Simulation summary

- 4H-SiC, complex formed by an interstitial F atom and a B atom occupying a Si lattice site (F_i–B_Si), most favourable atomic arrangement for each defect charge: hybrid DFT (HSE06) (remark: the pair may not be bound; its two charges lie on unlike sites or axes; not checked against measurements) transition level above the valence band top at a hydrostatic volume change of -1.5% (0/-2) 2.189 eV, transition level above the valence band top at a hydrostatic volume change of +1.5% (0/-2) 2.206 eV, transition level above the valence band top at -2% biaxial strain in the (001) plane (0/-2) 2.354 eV, transition level above the valence band top at +2% biaxial strain in the (001) plane (0/-2) 1.872 eV, transition level above the valence band top at -1% strain under uniaxial stress along [100] in the most favourable orientation (0/-2) 2.183 eV, transition level above the valence band top at +1% strain under uniaxial stress along [100] in the most favourable orientation (0/-2) 2.120 eV
- Si, substitutional W impurity (W_Si), most favourable atomic arrangement for each defect charge: hybrid DFT (HSE06) transition level above the valence band top at a hydrostatic volume change of -1.5% (0/-1) 1.066 eV, transition level above the valence band top at a hydrostatic volume change of +1.5% (0/-1) 1.096 eV, transition level above the valence band top at -1% strain under uniaxial stress along [110] in the most favourable orientation (0/-1) 0.989 eV, transition level above the valence band top at +1% strain under uniaxial stress along [110] in the most favourable orientation (0/-1) 1.038 eV
- beta-Si3N4 in P63/m, interstitial Pt, in its lowest form at each charge: hybrid DFT (HSE06) (remark: the supercell may bias an open shell's anisotropy; not checked against measurements) transition level above the valence band top at a hydrostatic volume change of -1.5% (+1/0) 1.846 eV, transition level above the valence band top at a hydrostatic volume change of +1.5% (+1/0) 1.852 eV, transition level above the valence band top at -2% biaxial strain in the (001) plane (+1/0) 1.738 eV, transition level above the valence band top at +2% biaxial strain in the (001) plane (+1/0) 1.949 eV, transition level above the valence band top at -1% strain under uniaxial stress along [100] in the most favourable orientation (+1/0) 1.914 eV, transition level above the valence band top at +1% strain under uniaxial stress along [100] in the most favourable orientation (+1/0) 1.934 eV
- AlN, complex formed by a native N interstitial and a B atom occupying an Al lattice site (N_i–B_Al), most favourable atomic arrangement for each defect charge: hybrid DFT (HSE06) (remark: the spin is unsure; not checked against measurements) transition level above the valence band top at a hydrostatic volume change of -1.5% (+1/0) 1.581 eV, transition level above the valence band top at a hydrostatic volume change of +1.5% (+1/0) 1.624 eV, transition level above the valence band top at -2% biaxial strain in the (001) plane (+1/0) 1.710 eV, transition level above the valence band top at +2% biaxial strain in the (001) plane (+1/0) 1.445 eV, transition level above the valence band top at -1% strain under uniaxial stress along [100] in the most favourable orientation (+1/0) 1.621 eV, transition level above the valence band top at +1% strain under uniaxial stress along [100] in the most favourable orientation (+1/0) 1.569 eV
- HfO2 in Pca21, Al on Hf's site next to F on O's site, in its lowest form at each charge: hybrid DFT (HSE06) (remark: its two charges lie on unlike sites or axes; not checked against measurements) transition level above the valence band top at a hydrostatic volume change of -1.5% (0/-2) 5.578 eV, transition level above the valence band top at a hydrostatic volume change of +1.5% (0/-2) 5.598 eV, transition level above the valence band top at -2% biaxial strain in the (001) plane (0/-2) 5.613 eV, transition level above the valence band top at +2% biaxial strain in the (001) plane (0/-2) 5.566 eV, transition level above the valence band top at -1% strain under uniaxial stress along [100] (0/-2) 5.554 eV, transition level above the valence band top at +1% strain under uniaxial stress along [100] (0/-2) 5.614 eV
- GaN, complex formed by an interstitial H atom and an interstitial H atom (H_i–H_i), most favourable atomic arrangement for each defect charge: hybrid DFT (HSE06) (remark: the pair may not be bound; not checked against measurements) transition level above the valence band top at a hydrostatic volume change of -1.5% (+2/0) 1.762 eV, transition level above the valence band top at a hydrostatic volume change of +1.5% (+2/0) 1.898 eV, transition level above the valence band top at -2% biaxial strain in the (001) plane (+2/0) 1.676 eV, transition level above the valence band top at +2% biaxial strain in the (001) plane (+2/0) 1.835 eV, transition level above the valence band top at -1% strain under uniaxial stress along [100] in the most favourable orientation (+2/0) 1.771 eV, transition level above the valence band top at +1% strain under uniaxial stress along [100] in the most favourable orientation (+2/0) 1.827 eV
- InGaZnO4 in P2/m, vacancy of O next to a vacancy of Zn, with its cations ordered, in its lowest form at each charge: hybrid DFT (HSE06) (remark: the supercell may bias an open shell's anisotropy; a charge isn't stable at this strain; not checked against measurements) transition level above the valence band top at a hydrostatic volume change of -1.5% (+1/0) 0.545 eV, transition level above the valence band top at a hydrostatic volume change of +1.5% (+1/0) 0.588 eV, transition level above the valence band top at -2% biaxial strain in the (001) plane (+1/0) 0.564 eV, transition level above the valence band top at +2% biaxial strain in the (001) plane (+1/0) 0.550 eV, transition level above the valence band top at -1% strain under uniaxial stress along [100] (+1/0) 0.566 eV, transition level above the valence band top at +1% strain under uniaxial stress along [100] (+1/0) 0.567 eV
- zinc-blende SiGe in F-43m, complex formed by an interstitial H atom and a Si vacancy (H_i–V_Si), chemically ordered alloy, most stable configuration at every charge state: hybrid DFT (HSE06) (remark: the spin is unsure; not checked against measurements) transition level above the valence band top at a hydrostatic volume change of -1.5% (0/-1) 0.460 eV, transition level above the valence band top at a hydrostatic volume change of +1.5% (0/-1) 0.458 eV, transition level above the valence band top at -2% biaxial strain in the (001) plane in the most favourable orientation (0/-1) 0.548 eV, transition level above the valence band top at +2% biaxial strain in the (001) plane in the most favourable orientation (0/-1) 0.357 eV, transition level above the valence band top at -1% strain under uniaxial stress along [110] in the most favourable orientation (0/-1) 0.488 eV, transition level above the valence band top at +1% strain under uniaxial stress along [110] in the most favourable orientation (0/-1) 0.429 eV
- monoclinic Ga2O3, complex formed by an interstitial H atom and a Ge atom occupying a Ga lattice site (H_i–Ge_Ga), most favourable atomic arrangement for each defect charge: hybrid DFT (HSE06) (remark: the pair may not be bound; not checked against measurements) transition level above the valence band top at a hydrostatic volume change of -1.5% (+2/0) 3.783 eV, transition level above the valence band top at a hydrostatic volume change of +1.5% (+2/0) 3.759 eV, transition level above the valence band top at -2% biaxial strain in the (001) plane (+2/0) 3.735 eV, transition level above the valence band top at +2% biaxial strain in the (001) plane (+2/0) 3.711 eV, transition level above the valence band top at -1% strain under uniaxial stress along [100] (+2/0) 3.781 eV, transition level above the valence band top at +1% strain under uniaxial stress along [100] (+2/0) 3.758 eV
- monoclinic HfZrO4 in Pc, Mn atom occupying a Hf lattice site (Mn_Hf), chemically ordered alloy, most stable configuration at every charge state: hybrid DFT (HSE06) (remark: the supercell may bias an open shell's anisotropy; not checked against measurements) transition level above the valence band top at a hydrostatic volume change of -1.5% (0/-1) 1.834 eV, transition level above the valence band top at a hydrostatic volume change of +1.5% (0/-1) 1.785 eV, transition level above the valence band top at -2% biaxial strain in the (001) plane (0/-1) 1.776 eV, transition level above the valence band top at +2% biaxial strain in the (001) plane (0/-1) 1.904 eV, transition level above the valence band top at -1% strain under uniaxial stress along [100] (0/-1) 1.761 eV, transition level above the valence band top at +1% strain under uniaxial stress along [100] (0/-1) 1.856 eV
- sinoite (Si2N2O), complex formed by a Si vacancy and antisite O on the N sublattice (V_Si–O_N), most favourable atomic arrangement for each defect charge: hybrid DFT (HSE06) (remark: the supercell may bias an open shell's anisotropy; not checked against measurements) transition level above the valence band top at a hydrostatic volume change of -1.5% (0/-1) 2.003 eV, transition level above the valence band top at a hydrostatic volume change of +1.5% (0/-1) 1.956 eV, transition level above the valence band top at -2% biaxial strain in the (001) plane (0/-1) 2.148 eV, transition level above the valence band top at -1% strain under uniaxial stress along [100] (0/-1) 2.056 eV, transition level above the valence band top at +1% strain under uniaxial stress along [100] (0/-1) 1.893 eV
- m-ZrO2, Rh atom occupying a Zr lattice site (Rh_Zr), most favourable atomic arrangement for each defect charge: hybrid DFT (HSE06) (remark: the supercell may bias an open shell's anisotropy; not checked against measurements) transition level above the valence band top at a hydrostatic volume change of -1.5% (0/-1) 1.838 eV, transition level above the valence band top at a hydrostatic volume change of +1.5% (0/-1) 1.796 eV, transition level above the valence band top at -2% biaxial strain in the (001) plane (0/-1) 2.055 eV, transition level above the valence band top at +2% biaxial strain in the (001) plane (0/-1) 1.683 eV, transition level above the valence band top at -1% strain under uniaxial stress along [100] (0/-1) 1.856 eV, transition level above the valence band top at +1% strain under uniaxial stress along [100] (0/-1) 1.766 eV
- Ge, complex formed by an interstitial H atom and a substitutional N impurity (H_i–N_Ge), most favourable atomic arrangement for each defect charge: hybrid DFT (HSE06) (remark: unreliable, as a carrier is only weakly bound) transition level above the valence band top at a hydrostatic volume change of -1.5% (0/-1) 0.766 eV